rMS-RPBEl run on Cu2Ag5 in I4/mmm, (1 0 1)-oriented surface, t_film = 11.3 Å finished: electron work function = 4.08 eV
r²SCAN run on high-pressure δ-vanadia, Pb at the vanadium position, substitution level 1/8 finished: a-axis lattice constant = 12.21 Å, unit cell dimension b = 4.697 Å, unit-cell edge length c = 5.440 Å, average bond length at the dopant site (3 nearest neighbors) = 2.099 Å, atomic volume change ΔΩ/Ω_0 = 6.459 %
HSE06 run on TiAl3-type Pd3In in I4/mmm finished: N(E) within ~0.4 eV of E_F = 0.293 states/eV per atom
r²SCAN run on Cu2TlCsCl4 in I222, (0 1 0)-oriented surface, t_film = 4.0 Å finished: E_vac − E_CBM = 2.41 eV
PBEsol run on CuNiBa6 in P-31c, Zn at the Ni position, substitution level 1/4 finished: N(E) within ~0.4 eV of E_F = 1.052 states/eV per atom
HSEsol run on Hf3ZrBi2P2 in P3m1, (11-20) surface, 9.5 Å film finished: calculated band-gap energy = 0.00 eV
optB86b-vdW run on RhTi2Si2 in P4/mbm, (1 0 0)-oriented surface, t_film = 12.2 Å finished: electron work function = 4.29 eV
HSE06 run on CoLiNa2H6 in P-3m1 finished: calculated width of the largest electronic gap close to E_F = 4.243 eV, calculated HOMO-LUMO gap = 4.243 eV
PBEsol run on Ni9Hf2Ca in R-3m, neutral Hf vacancy, 36 atoms/cell finished: N(E) within ~0.4 eV of E_F = 1.073 states/eV per atom, DOS spin polarization near E_F = -12.44 %, total magnetization of the cell = 3.402 μB, maximum site-projected spin moment = 0.180 μB
rVV10 run on HfTiS2Se2 in Pm, sheet, 2 layers finished: cleaving energy = 0.42 J m-2
SCAN+rVV10 run on MgPSe3, two-dimensional crystal finished: E_vac − E_VBM = 6.26 eV
LDA run on W3Nb2Si3C8 in P3m1 finished: N(E) within ~0.4 eV of E_F = 0.459 states/eV per atom
HISS run on CaS2O6 in R3 finished: calculated minimum direct band gap = 8.394 eV
BEEF-vdW run on RbGaBiH in P3m1, neutral Ga vacancy, 36-atom cell, from the pure elements (remark: doubtful: it includes the strain energy of another functional's geometry) finished: formation energy = 1.16 eV
vdW-DF2 run on Pd2B in Pnnm, Ga at the B position, substitution level 1/8 finished: ΔE_sub = -0.01 eV
PBEsol run on HfTiS4 in P21, (100) surface, 11.6 Å film finished: E_vac − E_CBM = 5.56 eV